DFT results

- rhombohedral K4ZnP2 (R-3m): HSE06 theoretical lowest direct bandgap 1.70 eV
- monoclinic CrAsO4 (P2_1/c): r2SCAN+U theoretical lowest direct bandgap 2.58 eV
- tetragonal BeCO3 (P4_122): r2SCAN theoretical lowest direct bandgap 6.86 eV
- tetragonal SrSn3Te4 (P4/mmm): HSE06 theoretical lowest direct bandgap 0.53 eV
- orthorhombic Cs2NaLaP2 (Ibam): HSE06 theoretical lowest direct bandgap 1.97 eV
- Cs2PbCl2F4 (I4/mmm): HSE06 theoretical lowest direct bandgap 3.92 eV
- YCrN2 (R-3m): r2SCAN+rVV10 theoretical lowest direct bandgap 1.69 eV
- orthorhombic NaAuCO3 (Cmmm): HSE06+D3 theoretical lowest direct bandgap 1.46 eV, theoretical density 6.20 g cm⁻³
- rhombohedral AlSi4C4N (R3m): HSEsol theoretical lowest direct bandgap 3.42 eV, theoretical density 3.28 g cm⁻³, signed distance to the hull of all other phases (positive above) 28 meV/atom
- tetragonal Cs4NbSbCl12 (P4/mmm): HSE06 theoretical lowest direct bandgap 0.50 eV
- monoclinic MgSi2O3(SO4)2 (C2): HSE06 theoretical lowest direct bandgap 6.83 eV, theoretical density 2.29 g cm⁻³, signed distance to the hull of all other phases (positive above) 11 meV/atom
- monoclinic LiLa(CO3)2 (C2/c): HSE06 theoretical lowest direct bandgap 6.99 eV
- NaGeCl3 (Pnma): HSE06 theoretical lowest direct bandgap 4.77 eV
- natroxalate (Na2C2O4): HSE06 theoretical lowest direct bandgap 5.20 eV
- BaO (Cmcm): PBE theoretical lowest direct bandgap 2.11 eV [measured: BaO (NaCl type, Fm-3m): smallest direct gap 3.98 eV (single crystal, 2 K, direct gap at X point)]
- Cs2GeXeF6 (I4/mmm): HSE06 theoretical lowest direct bandgap 7.82 eV
- hexagonal CsBaBi (P-62m): HSE06 theoretical lowest direct bandgap 0.68 eV
- monoclinic ThTaO4Cl (P2_1/m): HSE06 theoretical lowest direct bandgap 5.44 eV
- rhombohedral RbOsCl6 (R-3): HSE06 theoretical lowest direct bandgap 2.48 eV, theoretical density 3.35 g cm⁻³
- Li3GdF6 (P4/nmm): r2SCAN+rVV10 theoretical lowest direct bandgap 4.91 eV
- monoclinic ScHfZrCl7 (C2): HSE06 theoretical lowest direct bandgap 0.52 eV
- cubic LiBeSb (F-43m): HSE06 theoretical lowest direct bandgap 2.61 eV, theoretical density 4.56 g cm⁻³, signed distance to the hull of all other phases (positive above) -32 meV/atom
- RbCuS (P63/mmc): HSE06 theoretical lowest direct bandgap 1.57 eV
- orthorhombic Ca2TiO4 (Fddd): HSE06 theoretical lowest direct bandgap 5.36 eV